Within PET-OMAD-S (machine-learned potential), P substituting for Ge in Sn5Ge3 [P-43m] (1 in 12) is found to have a substitutional energy of 0.09 eV.